First-principles data

ordered Mg0.25Zn0.75O [No. 8] by GGA-PBE -> ΔH_mix relative to ZnO (P63mc) and MgO (P63mc) -4.661 meV/atom